{"compound": "Ca₂PdPtN₂", "space_group": "Pmmm, No. 47", "method": "SevenNet-l3i5 (machine-learned potential)", "ΔEf [eV/atom]": -0.67}
{"compound": "InAl₅P₃Sb₃", "space_group": "P3m1, No. 156", "method": "DFT (PBEsol)", "ΔEf [eV/atom]": -0.22}
{"compound": "ThSeF₂", "space_group": "Pmmn, No. 59", "method": "DFT (r2SCAN)", "ΔEf [eV/atom]": -3.56}
{"compound": "LaAgMg₅", "space_group": "P4/mmm, No. 123", "method": "PBEsol+D3(BJ)", "ΔEf [eV/atom]": -0.04}
{"compound": "ScYN₂", "space_group": "Pmm2, No. 25", "method": "PET-OMat-S (machine-learned potential)", "ΔEf [eV/atom]": -1.82}
{"compound": "C5Sb4", "space_group": "R3c", "method": "DFT (r2SCAN)", "remark": "doubtful: it includes the strain energy of another functional's geometry", "ΔEf [eV/atom]": 1.41}
{"compound": "Ga₄NAs₂Bi", "space_group": "I4̄2m, No. 121", "method": "hybrid DFT (HSE06)", "ΔEf [eV/atom]": -0.21}
{"compound": "Rh₃P₃I₄Cl₂", "space_group": "Cm, No. 8", "method": "DFT (LDA)", "ΔEf [eV/atom]": -0.68}
{"compound": "HfTi2NbN4", "space_group": "Pmm2", "method": "DFT (r2SCAN)", "ΔEf [eV/atom]": -1.68}
{"compound": "NiCu₆Zn", "space_group": "P4/mmm, No. 123", "method": "MACE-MPA-0 (machine-learned potential)", "ΔEf [eV/atom]": -0.03}
{"compound": "YMg₅Pd₃Zn₃", "space_group": "Imm2, No. 44", "method": "hybrid DFT (HSE06)", "ΔEf [eV/atom]": -0.49}
{"compound": "YScCu2", "space_group": "P4/mmm", "method": "r²SCAN+D3(BJ)", "ΔEf [eV/atom]": -0.24}
{"compound": "CdAl4As4Te", "space_group": "R3m", "method": "DFT (PBEsol)", "ΔEf [eV/atom]": -0.37}
{"compound": "V₄AuSnC₂", "space_group": "P6̄m2, No. 187", "method": "hybrid DFT (HSE06)", "ΔEf [eV/atom]": -0.43}
{"compound": "WReTe₄", "space_group": "R3m, No. 160", "method": "rVV10", "ΔEf [eV/atom]": 0.16}
{"compound": "LuInNb₂O₈", "space_group": "Cm, No. 8", "method": "DFT (PBEsol)", "ΔEf [eV/atom]": -2.70}